r2SCAN+rVV10 with HSE06 band edges predicts that 1L GeS supported on CoSi2(111) (remark: the sheet didn't stay whole; this method failed a lab check: a barrier's change between two contacts, against spectra) has an n-type Schottky barrier of 1.061 eV and a p-type Schottky barrier of 1.338 eV.
r2SCAN with hybrid band edges gives amorphous Ta0.7Hf0.3O2.35 on monolayer MoS2 (remark: a learned potential made the glass; this method failed its lab check) a CBO (Ta0.7Hf0.3O2.35 − MoS2) of 1.596 eV and a VBO (MoS2 − Ta0.7Hf0.3O2.35) of 2.063 eV.
r2SCAN+rVV10 with HSE06 band edges predicts that the CuAu(101)–TiO2(101) (anatase structure) interface has an n-type Schottky barrier of 0.25 eV.
r2SCAN+rVV10 with HSE06 band edges gives the CuAu(101)–HfO2(001) (tetragonal zirconia structure) interface an n-type Schottky barrier of 1.87 eV.
r2SCAN+rVV10 with HSE06 band edges predicts that 1L SnSe supported on Pt(100) (remark: the sheet didn't stay whole; this method failed a lab check: a barrier's change between two contacts, against spectra) has an n-type Schottky barrier of 0.85 eV and a p-type Schottky barrier of 0.695 eV.
r2SCAN+rVV10 with HSE06 band edges predicts that a film of orthorhombic Ag3Sn(001) on trigonal HfS2(0001) (remark: this method failed a lab check: a barrier's change between two metals on one substrate) has an n-type Schottky barrier of 0.24 eV and a p-type Schottky barrier of 1.60 eV.
r2SCAN with hybrid band edges gives amorphous Hf0.8Si0.2O2 on monolayer WSe2 (remark: a learned potential made the glass; this method failed its lab check) a CBO (Hf0.8Si0.2O2 − WSe2) of 1.474 eV and a VBO (WSe2 − Hf0.8Si0.2O2) of 3.362 eV.
r2SCAN with HSE06 band edges predicts that a LuB2/GaN(0001) Schottky junction (remark: this method failed its lab check) has an n-type Schottky barrier of 0.19 eV and a p-type Schottky barrier of 2.96 eV.
r²SCAN predicts that Ga in place of Si at the interface of C49-TiSi2(021) on Si(110) (1.19×10¹⁴ per cm²) (remark: an idealized interface; this method failed its lab check) has an n-type Schottky barrier height of 0.52 eV and a barrier height for hole injection from the contact of 0.26 eV.
r2SCAN+rVV10 with HSE06 band edges gives Pnma Co2Si(101) on P42/mnm SnO2(110) (remark: this method failed a lab check: a barrier's change between two metals on one substrate) an n-type Schottky barrier of -0.13 eV and a p-type Schottky barrier of 2.98 eV.
r2SCAN+rVV10 with HSE06 band edges predicts that a film of cubic TmAu(110) on orthorhombic InBr(010) (remark: this method failed a lab check: a barrier's change between two metals on one substrate; 4f levels left out) has an n-type Schottky barrier of 0.36 eV and a p-type Schottky barrier of 0.94 eV.
r2SCAN+rVV10 with HSE06 band edges predicts that a film of hexagonal Ru(10-10) on orthorhombic BeSiN2(010) (remark: this method failed a lab check: a barrier's change between two metals on one substrate) has an n-type Schottky barrier of 3.72 eV and a p-type Schottky barrier of 2.78 eV.
r2SCAN+rVV10 with HSE06 band edges predicts that Fm-3m ZrC(100) on P21/c SrBiO3(010) (remark: this method failed a lab check: a barrier's change between two metals on one substrate) has an n-type Schottky barrier of 0.68 eV and a p-type Schottky barrier of 0.41 eV.
r2SCAN with HSE06 band edges gives a MoSi2/Si(110) Schottky junction, with interfacial Sc (remark: this method failed its lab check) an n-type Schottky barrier of 0.45 eV and a p-type Schottky barrier of 0.67 eV.
r2SCAN+rVV10 with HSE06 band edges predicts that 1L phosphorene supported on IrTe2 (remark: this method failed a lab check: a barrier's change between two contacts, against spectra) has an n-type Schottky barrier of 1.069 eV and a p-type Schottky barrier of 0.448 eV.
r2SCAN with hybrid band edges predicts that amorphous Ge0.5Ta0.5O1.93N0.21 on GaN (remark: a learned potential made the glass; this method failed a lab check: barrier for electrons) has a CBO (Ge0.5Ta0.5O1.93N0.21 − GaN) of 1.265 eV.
r2SCAN+rVV10 with HSE06 band edges gives a film of orthorhombic AuSn4(010) on cubic BaSnO3(100) (remark: this method failed a lab check: a barrier's change between two metals on one substrate) an n-type Schottky barrier of -0.22 eV and a p-type Schottky barrier of 2.81 eV.
r2SCAN+rVV10 with HSE06 band edges gives Tl(0001) on Sr-ended SrHfO3(010) (orthorhombic perovskite structure) an n-type Schottky barrier of 2.73 eV.
r2SCAN+rVV10 with HSE06 band edges predicts that a film of hexagonal Ru(10-10) on cubic ErNiSb(110) (remark: this method failed a lab check: a barrier's change between two metals on one substrate; 4f levels left out) has an n-type Schottky barrier of 0.25 eV and a p-type Schottky barrier of 0.15 eV.
r2SCAN+rVV10 with HSE06 band edges gives a film of hexagonal V2AlC(0001) on orthorhombic Ta3N5(110) (remark: this method failed a lab check: a barrier's change between two metals on one substrate) an n-type Schottky barrier of 0.33 eV and a p-type Schottky barrier of 1.91 eV.
As measured, Rh on CdS has a Schottky barrier for electrons of 0.75 eV (n-type, in hydrogen atmosphere). r2SCAN with HSE06 band edges gives a Rh/CdS(000-1) Schottky junction (remark: this method failed a lab check: a barrier's change between two contacts on one III–V crystal; this method failed a lab check: a barrier's change between two nitrides or other such compounds on Si or Ge) an n-type Schottky barrier of 0.74 eV and a p-type Schottky barrier of 1.42 eV.
r2SCAN+rVV10 with HSE06 band edges gives the Cd(0001)–YF3(001) (β-YF3 structure) interface an n-type Schottky barrier of 4.08 eV.
r2SCAN+rVV10 with HSE06 band edges gives Ta(110) on BaO-ended BaZrO3(001) (cubic perovskite structure) an n-type Schottky barrier of 0.49 eV.
r2SCAN+rVV10 with HSE06 band edges gives a film of antiperovskite Ti3InN(111) on trigonal SrGeTeO6(0001) (remark: this method failed a lab check: a barrier's change between two metals on one substrate) an n-type Schottky barrier of 2.92 eV and a p-type Schottky barrier of 2.32 eV.